Calculated properties

formula, symmetry, method, computed least direct gap [eV], computed band gap with spin-orbit coupling [eV]
CuHg3Br7, R-3, hybrid DFT (HSE06), 1.93, 1.77